A surface Cu atom (bonded to 9 Cu, and to Cl and Mo of the adsorbate; 0.1 Å above the adsorbate-free surface's top heavy atom; one of 2 alike) beside the adsorbed product of the step MoCl3* → MoCl2* + Cl* (earlier: MoCl5 dissociates at its bond to Cl, then the fragment gives Cl to the face) on bare Cu(111) (coverage 1.14 per nm²) was studied in r²SCAN on r²SCAN+rVV10 geometries (remark: the product may have lower forms), where its ground-state Bader charge of Cu equals 0.12 e, its QTAIM charge of Cu in the presence of the core hole, including the hole's charge equals 0.63 e and its initial-state Cu 2p3/2 CLS range over like atoms (max − min) equals 0.09 eV.

Within DFT (r2SCAN), an O atom (neighbours Ga at 1.79 Å (which has 3 O), In at 2.12 Å (5 O), In at 2.22 Å (7 O); 2.72 Å from the defect) at an O vacancy (charge +1; the missing O was bonded to 2 Ga; nearest metals Ga at 1.7 Å, Ga at 1.9 Å, Ga at 2.6 Å, In at 3.3 Å and In at 3.6 Å) in amorphous indium gallium oxide with an atomic In:Ga ratio of 1:2 (remark: a learned potential made the glass; this form is never the stable one in HSE06) is found to have a site-projected s spin magnetisation (PAW sphere) of 0.005 electrons and an atomic p spin population (PAW sphere) of 0.075 electrons.

the elementary step CH3CCCCH* + O* → CH2CCCCH* + OH* on Mo(110) was studied in rev-vdW-DF2 (remark: this method missed its lab check), where its activation barrier with respect to the separately adsorbed reactants equals 1.59 eV.

The etch step *IrBr + *Br → IrBr2(g) (the Ir is an adatom, and takes Br from the terrace) on Ir(111) with 3.9 Br per nm² on its terrace (1.02 nm² cell) was studied in r²SCAN+rVV10 (remark: the open-shell product is less sure), where its zero-point correction to the reaction energy to the separated products equals -0.02 eV.